compound	symmetry	functional	energy of formation [eV per atom]
Co2PtAl2	I4/mmm	GGA-PBE	-0.5
tetragonal Pd2SrAs2	No. 129	SevenNet-l3i5 (machine-learned potential)	-0.8